Calculated properties

Ba24Sr7PrO32 (space group R3m) by r2SCAN → density ρ 5.81 g/cm³, signed distance to the hull of all other phases (positive above) 41 meV/atom, Fermi-level density of states 0.10 per eV per atom
scheelite SrWO₄ (space group No. 88), (001) facet by r2SCAN+rVV10 → surface energy γ 0.69 J/m^2